the gas-phase insertion TaH3Cp2 + SiCl2 → TaH2(SiHCl2)Cp2 was studied in ωB97X-D3(BJ), where its product Ta-H distance for the bond that was broken equals 3.45 Å, its Mayer bond order of the broken Ta-H bond in the product equals 0.00, its length of the newly formed Ta–Si bond in the product equals 2.52 Å, its Mayer bond order of the product's new tantalum–silicon bond equals 0.94, its length of the newly formed Si–H bond in the product equals 1.48 Å and its Mayer bond order of the product's new silicon–hydrogen bond equals 0.94.
Within ωB97X-D3(BJ), the gas-phase ligand exchange TaH2I3 + SiH4 → TaH3I2 + SiH3I is found to have a length of the newly formed Ta–H bond in the first product of 1.72 Å, a Mayer's bond order for the new tantalum-hydrogen bond in the first-listed product of 0.95, a Hirshfeld partial charge on the Ta atom of the first product of 0.38 e, a r(Si–I) for the bond formed in the second product of 2.42 Å, a Mayer bond order of the new Si-I bond in the second product of 1.14 and a Hirshfeld atomic charge of Si in the second reaction product of 0.28 e.